First-principles data

Compound  Symmetry  System  Theory  Result
Pb3TaHf2O9  P-3m1  -  PBEsol  calculated VBM–CBM gap 0.00 eV
Zr5SSe9  P3m1  at 1.5 GPa  HSE06+D3  atomic volume 24.3 A^3/atom